PBEsol gives Ge<sub>3</sub>Si<sub>5</sub> in Pmm2 a computed minimum vertical band gap of 0.477 eV.